First-principles data

Q: What does r2SCAN give for orthorhombic La-Ni-Cu compound La₃Ni₂Cu₃ [Cmcm]?
A: The electrons per atom (filled shells, Cu 3d) is 9.7 and the band centre from the Fermi level (filled shells, Cu 3d) is -3.23 eV.

Q: What does r2SCAN+rVV10 give for tetragonal La₃SbN [P4/mbm]?
A: The electrons per atom (filled shells, La 5d) is 2.0, the band centre from the Fermi level (filled shells, La 5d) is -2.17 eV, the electrons per atom (filled shells, La 4f) is 0.2, the band centre from the Fermi level (filled shells, La 4f) is -2.03 eV, the electrons per atom (filled shells, Sb 5s) is 1.5 and the band centre from the Fermi level (filled shells, Sb 5s) is -9.66 eV.